Simulation summary

NaGaO2 (Pna21); DFT-HSE06; formation energy -1.94 eV/atom
CdHg4Se3Te2 (Imm2); DFT-PBEsol; formation energy -0.23 eV/atom
Ru-Ni-Pt compound Ru5NiPt2 (C2/m); DFT-r2SCAN; formation energy 0.12 eV/atom
Ti-Rh compound TiRh8 (I4/mmm); MS-PBEl (remark: doubtful: it includes the strain energy of another functional's geometry); formation energy -0.27 eV/atom
monoclinic hafnia (P21/c); DFT-PBEsol; formation energy -3.57 eV/atom; vs experiment: formation enthalpy = -1144.7 kJ/mol (monoclinic, 298 K)
Sr-Zn-In compound Sr3ZnIn (Cmcm); PET-MAD-S 1.6 (machine-learned potential); formation energy -0.31 eV/atom
ZrICl (C2/m); MACE-MPA-0+D3(BJ) (machine-learned potential); formation energy -1.51 eV/atom
Ti-Nb compound TiNb (P4/mmm); PET-OMAD-S (machine-learned potential) (remark: doubtful: it relaxed to a cell whose proportions differ from the given one's by over 8%); formation energy 0.07 eV/atom
VMnRuCo (F-43m); PET-OMat-S (machine-learned potential); formation energy -0.10 eV/atom
Sn3Ge3SeS3Te2 (Cm); DFT-PBEsol; formation energy -0.29 eV/atom
Ba-Pt-Ga compound Ba2PtGa (R3m); PET-OMAD-S (machine-learned potential); formation energy -0.61 eV/atom
Mg7PbS4Se2Te2 (I4mm); DFT-r2SCAN; formation energy -1.23 eV/atom